DFT results

We ran r²SCAN ΔSCF on r²SCAN+rVV10 geometries on a C atom (in a molecule with no bond to the surface; bonded to 2 H, C and Ga; one of 3 alike) of intact adsorbed GaEt3 on am-SiO2 with a surface concentration of 4.1 Si-CH3 moieties per nm² (coverage = 0.69/nm2) (remark: not checked against measurements; one small patch, and a learned potential made the glass) and found that its core-level C 1s binding-energy shift (relative to C bonded to 2 H, C and Ga in gaseous GaEt3) is -1.37 eV, its initial-state part of the C 1s shift (relative to C bonded to 2 H, C and Ga in gaseous GaEt3) is -0.66 eV and its final-state (screening) part of the C 1s shift (relative to C bonded to 2 H, C and Ga in gaseous GaEt3) is -0.71 eV.